First-principles data

Compound  Case  Functional  Remark  O 1s BE shift vs. defect-free bulk in the initial-state approximation (single atom 2.8 Å from the defect centre, higher-valued of 2 environments at this distance) [eV]  Initial-state O 1s core-level binding energy shift relative to the pristine crystal for an atom 3.0 Å from the defect center [eV]  Initial-state O 1s core-level binding energy shift relative to the pristine crystal for an atom 3.8 Å from the defect center [eV]  Initial-state O 1s core-level binding energy shift relative to the pristine crystal for an atom 5.3 Å from the defect center [eV]  Initial-state O 1s core-level binding energy shift relative to the pristine crystal for an atom 5.9 Å from the defect center [eV]
m-hafnia  interstitial Li adjacent to Al on the Hf site, in the q = 0 charge state  r2SCAN meta-GGA  such values missed their lab check  0.20  0.10  -0.02  -0.15  -0.16